Computed values

| Crystal | Space group | Case | Theory | Remark | net spin magnetic moment per cell [Bohr magnetons] | Largest local magnetic moment (spin contribution) [Bohr magnetons] |
|---|---|---|---|---|---|---|
| antifluorite Mg2Ge | Fm-3m | Re substituting for Mg, 1 in 16 | PBEsol+SOC | doubtful | 0.981 | 0.530 |